First-principles data

We ran rev-vdW-DF2 on Bi8Te9S3 [Pm] and found that its energy of mixing from Bi2S3 and Bi2Te3 in the Pnma structure is 23.50 meV/atom.